Computed values

We ran LDA against the same mixture on Zr3HfRb2O9 (space group R3m) (compare: mixture) and found that its energy in LDA above the mixture of its competing phases is 52 meV per atom.

We ran LDA against the same mixture on Ir3RhS6 (space group R3) (compare: mixture) and found that its energy in LDA above the mixture of its competing phases is 12 meV per atom.

We ran LDA against the same mixture on Ni3SiSe (space group P2_1/m) (compare: mixture) and found that its energy in LDA above the mixture of its competing phases is 54 meV per atom.

When PdBe2S3 (space group P4_2/mmc) (compare: mixture) is calculated with LDA against the same mixture, the energy in LDA above the mixture of its competing phases is 31 meV per atom.